Simulation summary

Within HSE06, a neutral In vacancy defect (site 4 of 6) in In6GaSb7 in P1 (28-atom cell, from the pure elements) (remark: doubtful: it includes the strain energy of another functional's geometry) is found to have a defect formation enthalpy ΔH_f of 3.20 eV.